Computed values

The (110) surface of CaRhBi (Pnma) (7.9 Å film) was studied in HSEsol, where its density of states N(E) averaged over approximately E<sub>F</sub> ± 0.2 eV equals 0.582 states/eV per atom.
A free-standing 2D crystal of rhombohedral Hf<sub>2</sub>TaSe<sub>6</sub> (R-3, No. 148) (4 ML) was studied in r²SCAN+D3(BJ), where its density of states N(E) averaged over approximately E<sub>F</sub> ± 0.2 eV equals 0.407 states/eV per atom.
an orthorhombic BaSnBi<sub>2</sub>(001) slab (Cmcm, No. 63) (film 9.0 angstroms in thickness) was studied in DFT-HSE06, where its density of states N(E) averaged over approximately E<sub>F</sub> ± 0.2 eV equals 0.266 states/eV per atom.
a tetragonal Hf<sub>2</sub>TiNi(110) slab (P4/mmm, No. 123) (film 6.6 angstroms in thickness) was studied in DFT (LDA), where its density of states N(E) averaged over approximately E<sub>F</sub> ± 0.2 eV equals 1.394 states/eV per atom.
monoclinic HfZr<sub>2</sub>Se<sub>2</sub>Te<sub>4</sub> (Cm, No. 8) was studied in r²SCAN+D3(BJ), where its density of states N(E) averaged over approximately E<sub>F</sub> ± 0.2 eV equals 0.138 states/eV per atom.
a tetragonal YAlSi(110) slab (I4<sub>1</sub>md, No. 109) (film 7.2 angstroms in thickness) was studied in DFT-PBEsol, where its density of states N(E) averaged over approximately E<sub>F</sub> ± 0.2 eV equals 0.453 states/eV per atom.
orthorhombic MgSc<sub>3</sub>In (Cmcm, No. 63) was studied in DFT-r2SCAN, where its density of states N(E) averaged over approximately E<sub>F</sub> ± 0.2 eV equals 1.150 states/eV per atom.
a monoclinic MgRuO<sub>4</sub>(001) slab (P2<sub>1</sub>/c, No. 14) (film 10.0 angstroms in thickness) was studied in DFT (LDA), where its density of states N(E) averaged over approximately E<sub>F</sub> ± 0.2 eV equals 0.807 states/eV per atom.